[RPBE//rev-vdW-DF2] Ru(10-15) with adsorbed CH3CH2NHCH3 (remark: the same calculation in rev-vdW-DF2 missed its lab check on binding energies): free energy of adsorption with harmonic vibrational contributions at 200 °C and 10 Pa = 0.66 eV, free energy of adsorption with harmonic vibrational contributions at 300 °C and 10 Pa = 0.93 eV, free energy of adsorption with harmonic vibrational contributions at 400 °C and 10 Pa = 1.19 eV
[optB88-vdW//rev-vdW-DF2] atomic F adsorbed on Si-terminated hexagonal MoSi2(10-11) (remark: the same calculation in rev-vdW-DF2 missed its lab check on binding energies): free energy of adsorption with harmonic vibrational contributions at 200 °C and 10 Pa = -4.09 eV, free energy of adsorption with harmonic vibrational contributions at 300 °C and 10 Pa = -3.89 eV, free energy of adsorption with harmonic vibrational contributions at 400 °C and 10 Pa = -3.68 eV
[r2SCAN+rVV10//rev-vdW-DF2] Ir(211) with adsorbed BH3 (remark: the same calculation in rev-vdW-DF2 missed its lab check on binding energies; some starts fell apart, so it may be short-lived): free energy of adsorption with harmonic vibrational contributions at 200 °C and 10 Pa = -1.67 eV, free energy of adsorption with harmonic vibrational contributions at 300 °C and 10 Pa = -1.43 eV, free energy of adsorption with harmonic vibrational contributions at 400 °C and 10 Pa = -1.19 eV
[optB88-vdW//rev-vdW-DF2] CO adsorbed on Rh(111) (remark: the same calculation in rev-vdW-DF2 missed its lab check on binding energies): free energy of adsorption with harmonic vibrational contributions at 200 °C and 10 Pa = -0.83 eV, free energy of adsorption with harmonic vibrational contributions at 300 °C and 10 Pa = -0.59 eV, free energy of adsorption with harmonic vibrational contributions at 400 °C and 10 Pa = -0.35 eV
[r2SCAN+rVV10//rev-vdW-DF2] cyclo[C(CH2CH3)CH2CH2CH2CH] adsorbed on Mo(110) (remark: the same calculation in rev-vdW-DF2 missed its lab check on binding energies): free energy of adsorption with harmonic vibrational contributions at 200 °C and 10 Pa = -0.64 eV, free energy of adsorption with harmonic vibrational contributions at 300 °C and 10 Pa = -0.35 eV, free energy of adsorption with harmonic vibrational contributions at 400 °C and 10 Pa = -0.05 eV
[RPBE//rev-vdW-DF2] CH2NH adsorbed on Si-terminated C49-TiSi2(021) (axes a < c < b) (remark: the same calculation in rev-vdW-DF2 missed its lab check on binding energies; the surface itself rearranges): free energy of adsorption with harmonic vibrational contributions at 200 °C and 10 Pa = 0.27 eV, free energy of adsorption with harmonic vibrational contributions at 300 °C and 10 Pa = 0.54 eV, free energy of adsorption with harmonic vibrational contributions at 400 °C and 10 Pa = 0.81 eV
[r2SCAN+rVV10//rev-vdW-DF2] chd adsorbed on Al-terminated γ-TiAl(110), chd: 1,3-cyclohexadiene (remark: the same calculation in rev-vdW-DF2 missed its lab check on binding energies; the slab's lower magnetic state isn't used): free energy of adsorption with harmonic vibrational contributions at 200 °C and 10 Pa = 0.51 eV, free energy of adsorption with harmonic vibrational contributions at 300 °C and 10 Pa = 0.75 eV, free energy of adsorption with harmonic vibrational contributions at 400 °C and 10 Pa = 0.98 eV
[rev-vdW-DF2] Cu(111) with adsorbed NHNH (remark: this method missed its lab check on binding energies): free energy of adsorption with harmonic vibrational contributions at 200 °C and 10 Pa = 0.28 eV, free energy of adsorption with harmonic vibrational contributions at 300 °C and 10 Pa = 0.53 eV, free energy of adsorption with harmonic vibrational contributions at 400 °C and 10 Pa = 0.77 eV
[rev-vdW-DF2] cyclo[C(CH2CH3)(SiI3)CHCHCHCH]* on Si-terminated IrSi(011) (lattice axes b < a < c) (remark: this method missed its lab check on binding energies): free energy of adsorption with harmonic vibrational contributions at 200 °C and 10 Pa = -0.26 eV, free energy of adsorption with harmonic vibrational contributions at 300 °C and 10 Pa = 0.08 eV, free energy of adsorption with harmonic vibrational contributions at 400 °C and 10 Pa = 0.42 eV